a shorted capacitor of polar (Pca21) Hf0.5Zr0.5O2 (001) between Ir(111) electrodes, 8 cation planes thick, ordered alloy, fcc Ir strained to fit the film, abrupt single-domain model, polarization counted from cubic fluorite by RPBE on r²SCAN+rVV10 geometries (remark: the same calculation in r2SCAN+rVV10 missed its lab check; the electrode is strained by up to 6.7%; includes any change in the interface's bonding) => change in the electron barrier on polarization switching (pointing away from the electrode minus toward it) -0.11 eV
gaseous IrCl3Br⁺, singlet, cation of: bromotrichloroiridium by ωB97X-D3(BJ) => Ir-Cl distance (center to ligand) 2.143 Å, Ir-Br distance 2.286 Å, Br-Ir-Cl angle 106 degrees, Cl-Ir-Cl angle 113 degrees